1. WTiSi₄ (space group Amm2): SevenNet-0 (machine-learned potential) B0 172 GPa
2. VZrCl₆ (space group Fm3̄m): GGA-PBEsol (remark: not the ground state) hole effective mass (harmonic mean over directions) 2.644 m₀, max. atomic spin moment ms 2.415 Bohr magnetons
3. Nb₂Ta₂TiN₅ (space group C2/m), +2% (010) biaxial strain: SevenNet-0 (machine-learned potential) average volume per atom 11.1 Å^3/atom
4. Sn5S3Se7 (space group P3m1): SevenNet-0+D3(BJ) (machine-learned potential) B0 40 GPa